Compound, Symmetry, Case, Theory, Computed band gap Eg [eV]
Hf5C4N(100) slab, "C2/m, No. 12", 4.7-Å-thick slab, BEEF-vdW, 0.0
AlGaBAs2P, "C2, No. 5", -, mBJ, 1.3